DFT results

At the MACE-MPA-0+D3(BJ) (machine-learned potential) level, ordered Ga0.25Al0.75N (R-3m, #166) shows a formation energy from the elements of -1.11 eV/atom.
According to MACE-MPA-0 (machine-learned potential), La2Cu (Pnnm) has a formation energy from the elements of 0.06 eV/atom.
According to SevenNet-0 (machine-learned potential), In7Sn3 (C2/m) (remark: doubtful: it relaxed to a cell whose proportions differ from the given one's by over 8%) has a formation energy from the elements of -0.01 eV/atom.
According to DFT (LDA), ordered PbSe0.5Te0.5 (C2/m, #12) has a formation energy from the elements of -0.43 eV/atom.
At the WC level, CdMg2P2 (P3m1, #156) (remark: doubtful: it includes the strain energy of another functional's geometry) shows a formation energy from the elements of -0.47 eV/atom.
At the WC level, V2NbSiC4 (P3m1, #156) (remark: doubtful: it includes the strain energy of another functional's geometry) shows a formation energy from the elements of 0.10 eV/atom.
According to SevenNet-0+D3(BJ) (machine-learned potential), AgAuBr2Cl2 (P-1) has a formation energy from the elements of -0.45 eV/atom.
At the hybrid DFT (HSE06) level, HfRu4Si3 (Im-3m, #229) (remark: doubtful: it includes the strain energy of another functional's geometry) shows a formation energy from the elements of -0.89 eV/atom.
According to DFT (r2SCAN), SrAuSn (P4/nmm) has a formation energy from the elements of -0.67 eV/atom.
According to DFT-PBEsol, SnPtBaSi2 (I4mm, #107) has a formation energy from the elements of -0.67 eV/atom.
At the DFT (r2SCAN) level, Ag3LaSi2 (Cmmm, #65) shows a formation energy from the elements of -0.17 eV/atom.
According to r²SCAN+D4, RbSiH2 (C2, #5) has a formation energy from the elements of -0.16 eV/atom.